{"compound": "C27H26O5S", "space_group": "P1", "method": "r2SCAN+rVV10", "conduction-band effective mass [m₀]": 3.10}
{"compound": "MnBeRbS3", "space_group": "Cmcm", "method": "r²SCAN", "splitting between the top valence band and the next same-spin band [eV]": 0.00}
{"compound": "UNa2KBr6", "space_group": "R3", "method": "r2SCAN+U shifted to the HSE06 gap", "direct absorption onset at α = 1 μm⁻¹ [eV]": 3.21, "calculated absorption onset relative to the band gap [eV]": 0.02, "direct absorption onset at α = 10 μm⁻¹ [eV]": 3.46, "589 nm absorption coefficient due to k-conserving transitions [per μm]": 0.00, "ideal PCE at 0.5 μm absorber thickness (direct transitions only) [%]": 2.0}
{"compound": "AlTe", "space_group": "Fmm2", "method": "r2SCAN+rVV10", "average partial charge on tellurium by Bader partitioning [e]": -1.34}
{"compound": "CuMn2Ti3P6O24", "space_group": "P1", "method": "r2SCAN+U", "rigidity modulus [GPa]": 44.8, "Young modulus [GPa]": 120, "Poisson ratio (ν)": 0.34, "density ρ [g/cm³]": 3.32, "modulus of hydrostatic compression [GPa]": 126, "universal anisotropy index (5G_V/GR + KV/KR − 6)": 1.6}
{"compound": "FeVO4", "space_group": "Imma", "method": "r2SCAN+U", "distance between the nearest vanadium and oxygen atoms [angstrom]": 1.68, "distance between the nearest iron and oxygen atoms [angstrom]": 1.99}
{"compound": "V3O5F", "space_group": "P21", "method": "r2SCAN+U", "average partial charge on vanadium by Bader partitioning [e]": 2.16, "average partial charge on oxygen by Bader partitioning [e]": -1.14, "average partial charge on fluorine by Bader partitioning [e]": -0.78}
{"compound": "CrY2O5", "space_group": "Pnma", "method": "r2SCAN+U", "E above hull [meV atom⁻¹]": 17, "density ρ [g/cm³]": 4.91}
{"compound": "CH3Cl3Te", "space_group": "P21/c", "method": "r2SCAN+rVV10", "Pugh's ductility index (B/G)": 2.66, "longitudinal sound velocity [km s⁻¹]": 2.53, "transverse sound velocity [km s⁻¹]": 1.27, "mean sound speed [km s⁻¹]": 1.42, "Debye temperature [K]": 160, "κL,min [W/m-K]": 0.40}
{"compound": "ZnRuCr", "space_group": "I4mm", "method": "r²SCAN", "L* (CIELAB colour)": 81, "a*": 0.00, "CIELAB b*": 0.00, "C* (CIELAB color)": 1}
{"compound": "K3DyV2O8", "space_group": "P-3m1", "method": "HSE06", "remark": "4f levels left out", "calculated smallest direct band-gap energy Eg,dir [eV]": 5.10}
{"compound": "C10H8ClN3O2Zn", "space_group": "P-1", "method": "r2SCAN+rVV10", "conduction-band effective mass [m₀]": 5.80}